DFT results

With r2SCAN+rVV10, we obtain for tetragonal BeCdSn2As4 [I-4, no. 82] a root mean square atomic displacement (Be, ∥ c, 298 K) of 0.108 Å, a Be RMS displacement ⊥ c at 298 K of 0.110 Å, a root mean square atomic displacement (Cd, ∥ c, 298 K) of 0.117 Å, a Cd RMS displacement ⊥ c at 298 K of 0.117 Å, a root mean square atomic displacement (Sn, ∥ c, 298 K) of 0.095 Å and a Sn RMS displacement ⊥ c at 298 K of 0.099 Å.
With r2SCAN, we obtain for orthorhombic SrAgScSe2S [Cmcm, no. 63] a root-mean-square displacement of silver atoms along a at 298 K of 0.130 Å, an Ag rms displacement from equilibrium along b, ⟨u_b²⟩^(1/2), at 298 K of 0.121 Å, a root mean square atomic displacement (Ag, ∥ c, 298 K) of 0.114 Å, a root-mean-square displacement of strontium atoms along a at 298 K of 0.097 Å, a Sr rms displacement from equilibrium along b, ⟨u_b²⟩^(1/2), at 298 K of 0.106 Å and a root mean square atomic displacement (Sr, ∥ c, 298 K) of 0.133 Å.
Calculations on KLi6IrO6 [R-3m] with r2SCAN yield a root mean square atomic displacement (O, ∥ c, 298 K) of 0.077 Å and an O RMS displacement ⊥ c at 298 K of 0.081 Å.
Calculations on Sr2Ag(PO4)2 [C2/m] with r2SCAN yield a root-mean-square displacement of silver atoms along a at 298 K of 0.086 Å, an Ag rms displacement from equilibrium along b, ⟨u_b²⟩^(1/2), at 298 K of 0.081 Å, a root mean square atomic displacement (Ag, ∥ c, 298 K) of 0.115 Å, a root-mean-square displacement of strontium atoms along a at 298 K of 0.091 Å, a Sr rms displacement from equilibrium along b, ⟨u_b²⟩^(1/2), at 298 K of 0.110 Å and a root mean square atomic displacement (Sr, ∥ c, 298 K) of 0.092 Å.
With r2SCAN, we obtain for orthorhombic Cu2SiS3 [Fdd2, no. 43] a root-mean-square displacement of sulfur atoms along a at 298 K of 0.090 Å, a S rms displacement from equilibrium along b, ⟨u_b²⟩^(1/2), at 298 K of 0.088 Å and a root mean square atomic displacement (S, ∥ c, 298 K) of 0.089 Å.
With r2SCAN+U, we obtain for BaFeF5 [P21/c] a root-mean-square displacement of fluorine atoms along a at 298 K of 0.126 Å, a F rms displacement from equilibrium along b, ⟨u_b²⟩^(1/2), at 298 K of 0.137 Å and a root mean square atomic displacement (F, ∥ c, 298 K) of 0.120 Å.
With r2SCAN, we obtain for tetragonal AgCu2SbS4 [I-42m, no. 121] a root mean square atomic displacement (Ag, ∥ c, 298 K) of 0.156 Å, an Ag RMS displacement ⊥ c at 298 K of 0.167 Å, a root mean square atomic displacement (Cu, ∥ c, 298 K) of 0.147 Å, a Cu RMS displacement ⊥ c at 298 K of 0.142 Å, a root mean square atomic displacement (Sb, ∥ c, 298 K) of 0.093 Å and a Sb RMS displacement ⊥ c at 298 K of 0.099 Å.
With r2SCAN, we obtain for monoclinic Tb3ONSe2 [C2/m, no. 12] a root-mean-square displacement of terbium atoms along a at 298 K of 0.074 Å, a Tb rms displacement from equilibrium along b, ⟨u_b²⟩^(1/2), at 298 K of 0.069 Å, a root mean square atomic displacement (Tb, ∥ c, 298 K) of 0.074 Å, a root-mean-square displacement of oxygen atoms along a at 298 K of 0.076 Å, an O rms displacement from equilibrium along b, ⟨u_b²⟩^(1/2), at 298 K of 0.077 Å and a root mean square atomic displacement (O, ∥ c, 298 K) of 0.081 Å.